DFT results

Task: estimate the r2SCAN result for La_Zr-C_O in HZO in Pc, no. 7 (polar o-phase, alternating Hf/Zr (001) layers, q = -1, 4-coordinate O site, defect point group C1).
Answer: carbon–oxygen bond distance in the defect center 1.563 Å and total magnetic moment (spin contribution) 0 μB